First-principles data

compound & theory & result \\
\hline
Cr³⁺ center in Rb$_{2}$NaAlF$_{6}$ under 3.2 GPa of external pressure & embedded-cluster CASCI(3,5) on r²SCAN orbitals & ²E energy above the ground state 1.966 eV; ⁴A_2 → ⁴T_2 absorption energy 1.830 eV; luminescence energy 1.512 eV \\
K2LiAlF6:Cr³⁺ at 8 GPa & our DFT code and PySCF (cRPA) & ²E energy above the ground state 1.535 eV; ⁴T_2 Stokes shift 0.292 eV; luminescence energy 1.535 eV \\